DFT results

Formula	System	Method	Remark	log10 of the forward rate coefficient in s⁻¹ at 200 °C	log10 of the forward rate coefficient in s⁻¹ at 300 °C	log10 of the forward rate coefficient in s⁻¹ at 400 °C
Rh(CH$_{2}$CHCH$_{2}$)(CO)$_{2}$(a) → Rh(CH$_{2}$CHCH)(CO)$_{2}$(a) + H(a) on the Rh(111) surface with a preadsorbed oxygen density of 7.9 atoms/nm²	supercell area of 1.01 nm²	harmonic transition-state theory on r²SCAN+rVV10//rev-vdW-DF2	the same calculation in rev-vdW-DF2 missed its lab check on clean surfaces' barriers; the layer rearranges into a higher form than its reference, and a lower one may exist; the barrier may be too high, as the path starts above the reactants' lowest state; the search may have missed a lower arrangement of the layer; the slab's lower magnetic state isn't used; may be too fast, as any rise to the separated fragments isn't counted	-2.3	0.4	2.4
reaction Ir(CH2CHCHCH2)(Cp)* → Ir(Cp)* + CH2CHCHCH2* on Ir(111) precovered with 5.6 NH per nm²	supercell area of 1.61 nm²	harmonic transition-state theory on optB88-vdW//rev-vdW-DF2	the same calculation in rev-vdW-DF2 missed its lab check on clean surfaces' barriers; the layer rearranges into a lower form than its reference; the layer has a lower arrangement that the search missed; counts from the reactant's rearranged layer; the top may be too high, as its layer is in a higher form than the reactant's; the search may have missed a lower arrangement of the layer; DFT didn't follow the whole path; may be too fast, as any rise to the separated fragments isn't counted	-10.4	-6.2	-3.2